Calculated properties

Q: What does PBE0-D3(BJ)//ωB97X-D3(BJ) give for gaseous SnH⁻ (triplet, anion of: tin monohydride) (remark: the singlet is spin-contaminated, so the true gap is probably about twice this)?
A: The electronic energy of the singlet relative to the triplet is 0.22 eV.

Q: What does ωB97M-V//ωB97X-D3(BJ) give for gaseous Rh(NH2)2⁻ (triplet, anion of: diamidorhodium) (remark: the singlet is spin-contaminated, so the true gap may differ much; a ground state's spin is unsure)?
A: The electronic energy of the singlet relative to the triplet is 0.05 eV.

Task: estimate the ωB97M-V//ωB97X-D3(BJ) result for gaseous ReOCl3 (name: trichlorooxorhenium) (remark: the singlet is spin-contaminated, so the true gap is probably about twice this).
Answer: electronic energy of the singlet relative to the triplet 0.27 eV

Task: estimate the B2GP-PLYP-D3(BJ)//ωB97X-D3(BJ) result for gaseous Mo(MeCp)(CO)⁻ (triplet, anion of: carbonyl(methylcyclopentadienyl)molybdenum) (remark: the singlet is spin-contaminated, so the true gap may differ much; a ground state's spin is unsure; spin-contaminated; an electronic state is unsure).
Answer: electronic energy of the singlet relative to the triplet -0.07 eV

Q: What does PBE0-D3(BJ)//ωB97X-D3(BJ) give for gaseous Mo(iPrCp)H (name: hydrido(isopropylcyclopentadienyl)molybdenum) (remark: the singlet is spin-contaminated, so the true gap is probably about twice this; a ground state's spin is unsure)?
A: The electronic energy of the singlet relative to the triplet is 0.23 eV.

Q: What does B2GP-PLYP-D3(BJ)//ωB97X-D3(BJ) give for gaseous Mn(MeCp)(CO)2 (name: dicarbonyl(methylcyclopentadienyl)manganese) (remark: a ground state's spin is unsure; spin-contaminated)?
A: The electronic energy of the singlet relative to the triplet is -0.26 eV.

Task: estimate the B2GP-PLYP-D3(BJ)//ωB97X-D3(BJ) result for gaseous Mo(CO)(PH3) (name: carbonyl(phosphine)molybdenum) (remark: the singlet is spin-contaminated, so the true gap is probably about twice this; a ground state's spin is unsure; the neutral has a lower form).
Answer: electronic energy of the singlet relative to the triplet 0.17 eV

Q: What does ωB97M-V//ωB97X-D3(BJ) give for gaseous Rh(O2CH) (name: (formato)rhodium) (remark: the singlet is spin-contaminated, so the true gap may differ much)?
A: The electronic energy of the singlet relative to the triplet is 0.22 eV.

Q: What does r²SCAN-D4//ωB97X-D3(BJ) give for gaseous MoOCl(OMe) (name: chloro(methoxo)oxomolybdenum) (remark: the singlet is spin-contaminated, so the true gap may differ much)?
A: The electronic energy of the singlet relative to the triplet is 0.15 eV.

Task: estimate the B2GP-PLYP-D3(BJ)//ωB97X-D3(BJ) result for gaseous Mo(NtBu)Me⁺ (triplet, cation of: (tert-butylimido)(methyl)molybdenum) (remark: the singlet is spin-contaminated, so the true gap is probably about twice this; spin-contaminated).
Answer: electronic energy of the singlet relative to the triplet 0.07 eV

Q: What does ωB97M-V//ωB97X-D3(BJ) give for gaseous TaMeCl3⁻ (triplet, anion of: trichloro(methyl)tantalum) (remark: the singlet is spin-contaminated, so the true gap may differ much; a ground state's spin is unsure)?
A: The electronic energy of the singlet relative to the triplet is 0.11 eV.

Q: What does r²SCAN-D4//ωB97X-D3(BJ) give for gaseous CrO2 (name: chromium dioxide) (remark: the singlet is spin-contaminated, so the true gap is probably about twice this)?
A: The electronic energy of the singlet relative to the triplet is 0.21 eV.